{"formula": "Pd2GeAs", "sg": "Pmc21", "xc": "DFT-r2SCAN", "ε2^inter(3 eV)": 14, "ε2^inter(5 eV)": 8.2}
{"formula": "AuMgBa2", "sg": "Amm2", "xc": "DFT-r2SCAN", "ε2^inter(3 eV)": 5.3, "ε2^inter(5 eV)": 5.2}
{"formula": "GaCo2Ge2", "sg": "P-3m1", "xc": "DFT-r2SCAN", "ε2^inter(0.5 eV)": 28, "ε2^inter(0.75 eV)": 21, "ε2^inter(1 eV)": 16, "ε2^inter(1.25 eV)": 25, "ε2^inter(1.5 eV)": 23, "ε2^inter(2 eV)": 18}
{"formula": "CaGeP", "sg": "P4/nmm", "xc": "DFT-r2SCAN", "ε2^inter(3 eV)": 7.8, "ε2^inter(5 eV)": 11}
{"formula": "Mg2Pt4AlSi3", "sg": "P-4m2", "xc": "DFT-r2SCAN", "ε2^inter(3 eV)": 8.3, "ε2^inter(5 eV)": 7.4}
{"formula": "CuAuSn2Se4", "sg": "Fmm2", "xc": "r2SCAN+rVV10", "ε2^inter(3 eV)": 9.9, "ε2^inter(5 eV)": 9.8}
{"formula": "AlDy", "sg": "Pm-3m", "xc": "DFT-r2SCAN", "ε2^inter(0.5 eV)": 1.5, "ε2^inter(0.75 eV)": 7.6, "ε2^inter(1 eV)": 12, "ε2^inter(1.25 eV)": 27, "ε2^inter(1.5 eV)": 44, "ε2^inter(2 eV)": 33}
{"formula": "PdSr2P2", "sg": "C2/m", "xc": "DFT-r2SCAN", "ε2^inter(3 eV)": 8.1, "ε2^inter(5 eV)": 5.6}